First-principles data

We ran r2SCAN on a V_O defect in the vicinity of the polar-face 4H-SiC/nitrided SiO2 interface (0.9 Å into the amorphous SiO2 from interface 1, the Si face, (0001), of 4H-SiC against nitrided SiO2, at a site bonded to 2 Si) (remark: one site in one model; one charge is only metastable; the same calculation in HSE06 missed its lab check) and found that its transition level above valence band of 4H-SiC (+2/0) is -0.13 eV and its transition level above valence band of 4H-SiC (+1/0) is -0.26 eV.